hybrid DFT (HSE06) run on tetragonal TbSF in No. 129 finished: magnetic moment = 2.00 μB per atom